Calculated properties

Formula & Symmetry & Case & Theory & Remark & Result \\
\hline
aqueous cleavage of the Si-N bond of Si(OSi(OH)3)(OH)2-NHSiH3 (a cluster model of nitride with silica on it) by two HF & - & 1 M pre-complexed etchant, +3 explicit H2O, associative route & PBE0-D3(BJ)/SMD//B3LYP-D4 & this method missed its lab check & free energy of the pre-reaction complex with respect to the isolated reactants at 25 °C 14.5 kJ mol⁻¹; Gibbs free energy of the first transition state (Si-F bond formation and H transfer) relative to the separated reactants at 25 °C 32.7 kJ mol⁻¹; Gibbs free energy of the intermediate (adduct) relative to the separated reactants at 25 °C -12.3 kJ mol⁻¹; ΔG‡(TS2) with respect to the separated reactants for Si–N bond scission at 25 °C -4.7 kJ mol⁻¹; relative free energy of the product complex (PC) at 25 °C, with the sum of the isolated reactants set to zero -55.4 kJ mol⁻¹ \\
layered hexagonal (held flat) AlN with Mg on 12.5% of the cation sites and Hf on 12.5% of the cation sites, with the dopants filling adjacent basal planes in turn & - & Al$_{36}$Mg$_6$Hf$_6$N$_{48}$ supercell, zero stress & LDA & not checked against measurements & energy referenced to the wurtzite polymorph 122.8 meV per formula unit \\
unsupported 6-cation-layer ZrO$_2$ ($\bar{1}$11) slab cleaved from the monoclinic P21/c phase & - & bare, doped with 1 N for O and 1 F for O per 44 Å² cell, dopants in the second cation layer & r²SCAN+rVV10 & not checked against measurements; the k-mesh can miss a band edge & ionization energy (IE) on the side nearer the dopant atoms 6.93 eV; ionization potential on the side away from the dopants 6.85 eV; surface electron affinity on the side of the slab closer to the dopants 3.03 eV; electron affinity of the far surface 2.94 eV; calculated band-gap energy (counting any surface states) 3.90 eV \\
orthorhombic (Pca2_1) Hf$_{0.5}$Zr$_{0.5}$O$_2$(001) ferroelectric capacitor with Ti-terminated TiN(111) electrodes at zero bias & - & 8 cation planes thick, ordered alloy, rock-salt TiN strained to fit the film, abrupt single-domain model, polarization counted from cubic fluorite, with Zr in place of all the outermost cations at its top interface, polarized toward the top interface & LDA on r²SCAN+rVV10 geometries & not checked against measurements; a band edge may be pinned at the Fermi level & E$_⊥$ in the film (normal to the film plane, negative if opposing P) -2.1 MV/cm \\
near-interface Si vacancy bearing 3 H atoms in the Si$_2$N$_2$O/Si(001) stack & - & Si side of interface 1, d = 3.5 Å & HISS & one site in one model; a nearby site is lower; a lower state of another sort isn't counted; a broken-symmetry spin state; includes a wider rearrangement of the stack; not checked against measurements & E$_b$(3 H), free-atom reference, positive if bound, E$_F$ at E$_C$(Si) 10.20 eV \\
an adlayer of atomic P on Al/Ru-terminated RuAl(110) & - & 1.01 nm² cell & RPBE//rev-vdW-DF2 & not checked against measurements & adlayer formation energy per adsorbate at 13.8/nm², with gaseous PH$_3$ and H$_2$ as reference states -0.69 eV; adlayer formation energy per adsorbate at 15.8/nm², with gaseous PH$_3$ and H$_2$ as reference states -0.49 eV \\
gas-phase dissociation PdMe2(PMe3) → PdMe2 + PMe3 & - & - & B2GP-PLYP-D3(BJ)//ωB97X-D3(BJ) & not checked against measurements & bond strength (BDE, 0 K) 1.42 eV \\
the reaction Si3H8* → SiH3SiH2* + SiH3* on Si-terminated NbSi2(10-12) precovered with 9.1 Cl per nm² & - & 1.53 nm² cell & harmonic transition-state theory on r²SCAN+rVV10//rev-vdW-DF2 & the same calculation in rev-vdW-DF2 missed its lab check on clean surfaces' barriers; the surface itself rearranges; an adsorbed state may be short-lived; it may split as it lands; the layer has a lower arrangement that the search missed; the layer rearranges into a higher form than its reference, and a lower one may exist; the search may have missed a lower arrangement of the layer; may include a further rebuilding of the surface; getting through the layer probably has a higher barrier; only an estimate, as no saddle converged & log10(k$_f$/s⁻¹) at 200 °C -7.6; log10(k$_f$/s⁻¹) at 300 °C -4.6; log10(k$_f$/s⁻¹) at 400 °C -2.5 \\
GaN & - & Pt on the Ga site (Pt$_{Ga}$), charge +1, spin 1, about Cs symmetry, nucleus: Ga with 4 N at 1.93 to 1.96 Å, 3.22 Å from the atom with the most spin & HSE06 & the ground state is unsure & e²qQ/h for ⁶⁹Ga 9.81 MHz; η$_{EFG}$ 0.81; N↑ − N↓ in the atom's Voronoi cell 0.001 electrons; l = 0 projected spin population in the atom's PAW sphere -0.002 electrons; integrated p spin density inside the atomic PAW sphere -0.003 electrons; d-projected spin magnetization within the atom's PAW sphere 0.004 electrons \\
zinc-blende InP & F-43m & As on In's site, net spin 0 μB at charge +2 and 1 μB at charge +1 & HISS + one-dimensional multiphonon theory with HSE06 coupling & from an extrapolated curve; other routes probably dominate; such values missed their lab check badly, and real capture can be far faster & direct multiphonon-emission cross section for conduction-band electron capture at 300 K, q = +2 1.4e-16 cm² \\
(2×2)-O/Ru(0001) (0.25 ML, hcp hollow) & - & C atom (in CH3; bonded to 3 H, and to Ru of the surface) of reacted ZnMe2 (split into CH3Zn (on Ru) and CH3 (on Ru)), surface coverage 0.99 nm⁻² & r²SCAN ΔSCF on r²SCAN+rVV10 geometries & not checked against measurements; other products may be lower & ΔBE C 1s + φ (ref. C bonded to 3 H and Zn in gaseous ZnMe2, φ of the adsorbate-free surface) -2.03 eV; initial-state part of the C 1s shift (relative to C bonded to 3 H and Zn in gaseous ZnMe2, after adding the adsorbate-free surface's work function) 0.96 eV; final-state (screening) part of the C 1s shift (relative to C bonded to 3 H and Zn in gaseous ZnMe2, after adding the adsorbate-free surface's work function) -2.99 eV \\
rutile TiO$_2$ & - & Co on the Ti site (Co$_{Ti}$), overall spin moment 1 μB when the defect charge is 0, 2 μB when it is -1, metastable arrangement when it is -1 & HISS + one-dimensional multiphonon theory with HSE06 coupling & the same atoms are lower as another defect; a lower electronic state was found; depends on the cell's size; from an extrapolated curve; such values missed their lab check badly, and real capture can be far faster & direct multiphonon-emission cross section for conduction-band electron capture at 300 K, q = 0 3.8e-24 cm² \\
amorphous multicomponent oxide with In, Ga and Zn cations in a mole ratio of 10:1:1 & - & O atom (bonded to 4 In; 3.04 Å from the defect) at an O vacancy holding one H (charge -1; as H on metal; the missing O was bonded to 3 In; nearest metals In at 1.8 Å, In at 2.2 Å, In at 2.2 Å, In at 2.9 Å and In at 3.6 Å) & r2SCAN & not checked against measurements; a learned potential made the glass; it may ionize in a larger cell; metals trap two of the electrons, and in HSE06 such forms are almost never as stable as charge +1; without the cell's charged background, about 0.2 eV higher per unit of positive charge; with the core hole its sign may differ & O 1s binding energy shift in the initial-state approximation, relative to the O mean in the pristine film -0.18 eV; O 1s binding energy shift without final-state effects, relative to the same atom in the absence of the defect 0.02 eV \\
organosilicate glass (SiCOH) with CH3/Si = 1 (Si$_{22}$C$_{22}$O$_{33}$H$_{66}$ model) & - & one Kr atom, transition state at a single cell's bottleneck: centre to nearest atom of the empty glass 1.96 Å, shortest guest–glass separation Kr···H 2.66 Å & r²SCAN+rVV10 & the glass is a bond-switching model & highest harmonic normal-mode frequency of the gas species with the glass network fixed 120 1/cm; 2nd highest harmonic frequency from the guest-only partial Hessian 80 1/cm \\
α-cristobalite SiO2(101) with 4.9 single silanols per nm² & - & band of the symmetric C-H stretch of CH3 bonded to N (2 modes per cell) at the reacting site after the step O-SiMe3* + Sn(NMe2)4 → O-Sn(NMe2)3* + SiMe3(NMe2) (earlier: SiMe3(NMe2) binds at O-H and loses NMe2 as HNMe2), 1.6 nm² cell & rev-vdW-DF2 & such values missed their lab check in r2SCAN+rVV10; the product may have lower forms & intensity-weighted harmonic frequency ΣI_iω_i/ΣI_i 2886 1/cm \\
Rh(100) slab with an AlCl adsorbate layer & - & in-plane cell area 1.16 nm² & optB88-vdW//rev-vdW-DF2 & not checked against measurements; a forced packing, past saturation & average chemisorption or physisorption energy per adsorbate at 13.8 per nm², negative if bound -2.51 eV \\
Ag & Fm-3m & in shear on (111) along [-1-12], other stresses relaxed & PBEsol & the same calculation in r2SCAN missed its lab check; in r2SCAN an instability sets in before the peak & ideal shear strength τ$_{max}$ (first peak of true stress vs. strain) 5.51 GPa \\
the reaction CH3OH* → CH3* + OH* on Ir(211) precovered with 1.6 acac per nm² & - & 1.82 nm² cell, acac: acetylacetonate & r²SCAN+rVV10//rev-vdW-DF2 & the same calculation in rev-vdW-DF2 missed its lab check on clean surfaces' barriers; the layer has a lower arrangement that the search missed; the barrier may be too high, as the path starts above the reactants' lowest state; the search may have missed a lower arrangement of the layer; the clean surface's cell may differ in width & ΔE$_{TS}$ relative to the clean surface (gas-phase reference for both) 0.13 eV \\
vitreous SrTiO$_3$ & - & reaction Sr-O + HCl → Sr-Cl + H-O of one molecule with one Sr-O bond, at one typical 2.5 Å bond of the attacked SrO8 unit, leaving-group O attached to 1 Ti and 3 Sr, its other bonds at 94°, 106° and 114° to this one & r²SCAN on r²SCAN+rVV10 geometries & the same calculation in r2SCAN+rVV10 missed its lab check on reaction energies; a learned potential made the glass; other bonds change too; the search is unsure in glasses with a metal; the molecule falls apart with no barrier; the attacked bond doesn't fully break & reaction energy relative to the gas-phase molecule and the pristine glass (negative = exothermic) -0.11 eV \\
Si(CH$_3$)$_3$(OC(CF$_3$)(CHC(CF$_3$)(O)))* → Si(CH$_3$)$_2$(OC(CF$_3$)(CHC(CF$_3$)(O)))* + CH$_3$* on the Cu(111) surface & - & - & optB88-vdW//rev-vdW-DF2 & the same calculation in rev-vdW-DF2 missed its lab check & transition-state energy relative to the adsorbed reactant 1.85 eV; energy of the activated complex relative to the reactant in the gas phase 0.85 eV \\
Se-site-doped ZnSe (F-43m) with 6.9×10²⁰ I atoms per cm³ (3.12% of that sublattice) & - & neutral dopants in a periodic supercell, undoped r2SCAN lattice parameters, without SOC & TASK on r²SCAN geometries & the same calculation in HSE06 missed its lab check & calculated energy gap change of the dopant-free host with an equal number of excess electrons in a homogeneous neutralizing background -0.043 eV \\
β-Si3N4 & P63/m & C on Si's site next to Ge on Si's site, net spin 0 μB at charge -2 and 1 μB at charge -3, in a metastable form at charge -2 & DD-r²SCAN & one charge is never the lowest (negative U) & triple acceptor level (-2/-3) above E$_v$ 5.66 eV; triple acceptor level (-2/-3) below E$_c$ 1.29 eV \\
an O vacancy with added S near the interface of amorphous HfO2 on amorphous InGa3Zn2O8 & - & 0.7 Å into the amorphous InGa3Zn2O8 from interface 1 & HSE06 & one site in one model & M$_{tot}$ (spin) for charge state +6 0.00 Bohr magnetons; S–O bond length, the shortest bond of the S atom, in charge state +6 1.480 angstrom; q$_{IAO}$(S), charge state +6 1.71 e \\
amorphous In-Ga-Zn oxide (In:Ga:Zn = 5:1:3) & - & H atom (neighbours In at 1.84 Å (which has 4 O), In at 1.89 Å (5 O); nearest O at 2.56 and 2.75 Å) at an O vacancy with one H 2.5 Å away (charge -1; as H on metal; the missing O was bonded to 2 In, 1 Ga and 1 Zn; the metals nearest to the vacant site are In at 1.8 Å, In at 1.9 Å, In at 2.7 Å, In at 3.3 Å and Ga at 3.6 Å) & HSE06 on r²SCAN geometries & such values missed their lab check, which had only other elements; a learned potential made the glass; it may ionize in a larger cell; metals trap two of the electrons, and in HSE06 such forms are almost never as stable as charge +1 & ²H quadrupolar coupling constant (C_Q) 0.079 MHz; quadrupolar asymmetry 0.09 \\